Crystal; Method; Remark; Result
Ag(111)–NaTaO3(120) interface; r2SCAN+rVV10; this method failed a lab check: a work of adhesion's change between two substrates; "interfacial work of separation 0.44 J m-2; Wad (capped at 2γ_metal) 0.44 J m-2; contact angle 130 °"
Hf2S(0001) on top of ZnSiO3(010); r2SCAN+rVV10; this method failed a lab check: work of separation; interfacial work of separation 2.94 J m-2
P-1 HfZrO4(001) [baddeleyite (001)] on Pnma GeSe(001); r2SCAN+rVV10; -; "interfacial work of separation 0.48 J m-2; shortest interatomic distance across the interface 1.98 Å; interface dipole -0.01 eV"
SrPd2(110) on top of Mg2Ge(110); r2SCAN+rVV10; this method failed a lab check: work of separation; interfacial work of separation 2.05 J m-2
Sb(0001)–β-gallia-type Al2O3(100) interface; r2SCAN+rVV10; this method failed a lab check: a work of adhesion's change between two substrates; "interfacial work of separation 0.26 J m-2; Wad (capped at 2γ_metal) 0.26 J m-2; contact angle 98 °"
NbO(100) on top of NdOCl(001); r2SCAN+rVV10; this method failed a lab check: work of separation; interfacial work of separation 0.63 J m-2
GdAlO3(110) on top of B6O(10-11); r2SCAN+rVV10; -; "interfacial work of separation 3.43 J m-2; shortest interatomic distance across the interface 1.44 Å; interface dipole -1.76 eV"
GdScO3(001) on top of MgAl2O4(110); r2SCAN+rVV10; -; "interfacial work of separation 2.70 J m-2; shortest interatomic distance across the interface 1.77 Å; interface dipole -0.83 eV"
P6/mmm NbAu2(10-10) on Fm-3m RbCl(100); r2SCAN+rVV10; this method failed a lab check: work of separation; interfacial work of separation 0.94 J m-2
Pt2Ge3(100) on top of NaMgAs(101); r2SCAN+rVV10; this method failed a lab check: work of separation; interfacial work of separation 1.23 J m-2
Pm-3m YPt3(110) on Im-3m Ta(110); r2SCAN+rVV10; -; "interfacial work of separation 5.43 J m-2; shortest interatomic distance across the interface 2.59 Å; Φ(YPt3) − Φ(Ta) 0.04 eV"
Re(0001) on CoSi2(111) (fluorite structure); r2SCAN+rVV10; this method failed its lab check; "interfacial work of separation 4.23 J m-2; Wad (capped at 2γ_metal) 4.23 J m-2; contact angle 71 °"